SrCaTe₂ (space group No. 166); r²SCAN; energy relative to the P4/mmm phase -14.91 meV/atom
Sr2SSe (space group R-3m); AM05; energy relative to the P4/mmm phase -8.31 meV/atom
SrTa₂O₆ (space group No. 12); PET-OMat-S (machine-learned potential); energy relative to the P4/mmm phase 15.41 meV/atom
MgZnO₂ (space group No. 166); LDA (remark: doubtful: it includes the strain energy of another functional's geometry); energy relative to the P4/mmm phase 5.47 meV/atom